formula; space group; functional; shear modulus [GPa]; Young's modulus [GPa]
RbBi₄Se₇; C2/m; DFT (r2SCAN); 13; 32